TiCo₈ (space group I4/mmm), neutral missing cobalt atom (v_Co) (next to 11 Co and 1 Ti), supercell size: 27 atoms | WC (remark: doubtful) | density of electronic states g(E) within roughly 0.4 eV on either side of the Fermi level: 1.166 states/eV per atom | spin polarisation of the electronic states near the Fermi level: -61.77 % | total spin magnetic moment of the cell: 31.94 μB | largest atomic spin magnetic moment: 1.534 μB
GeSi₂O₆ (space group C2/c) | GGA-PBEsol | average volume per atom: 14.7 Å³/atom
SrMgPd₂ (space group R3̄m) | r2SCAN+rVV10 (remark: doubtful: it includes the strain energy of another functional's geometry) | enthalpy of formation: -0.57 eV atom⁻¹
Ru₂RhPt (space group P4mm) | GGA-PBEsol | average volume per atom: 13.8 Å³/atom
(1 1 0) Li₂CdGeS₄ surface (space group Pmn2₁), 10.2 Å thick film | TASK | EA: 2.26 eV
(112̄0) SnGe₄Se₄Te surface (space group R3m), 8.0 Å thick film | HISS | EA: 3.96 eV
NaZnP (space group P6₃/mmc), substitutional aluminum impurity at the zinc site (Al_Zn), 1 out of 8 | HSE (remark: doubtful: a missing or small moment may come from starting with too little spin, or none) | theoretical widest band gap in the vicinity of the Fermi level: 1.312 eV | total spin magnetic moment of the cell: 0.000 μB | largest atomic spin magnetic moment: 0.000 μB
ScAuZnIn (space group F4̄3m), substitutional copper impurity at the zinc site (Cu_Zn), 1 out of 8 | r2SCAN+SOC (remark: doubtful: it includes the strain energy of another functional's geometry) | substitution energy: -0.19 eV
CuV2F12, O substituting for F (site 6 of 6) in a sheet, 2.08% O | GGA-PBEsol | total spin magnetic moment of the cell: 5 μB | largest atomic spin magnetic moment: 0.877 μB
(101̄0) LaY₂ScIn₄ surface (space group R3̄m), 7.6 Å thick film | LDA | workfunction: 3.51 eV
LaYO₂ (space group R3̄m) | GGA-PBEsol | average volume per atom: 20.3 Å³/atom
ZrTi4VN6 (space group P1), neutral Ti vacancy (site 4 of 4), 36-atom cell | GGA-PBEsol | density of electronic states g(E) within roughly 0.4 eV on either side of the Fermi level: 0.356 states/eV per atom